According to LC-ωPBE-D3(BJ)/SMD//B3LYP-D4, the aqueous oxidation of the Si-H bond of Si-H on the dimer of a nine-atom cage cut from Si(100) and capped with H (a cluster model of silicon) by peracetic acid with HF (3 further explicit waters, etchant at 1 mol/L, its parts already together, an alternative to the lowest path found, multistep oxidation) (remark: this method missed its lab check) has a Gibbs free energy of activation ΔG‡ at 25 °C for the greatest climb from the reactants or any previously reached minimum of 152.1 kJ mol⁻¹.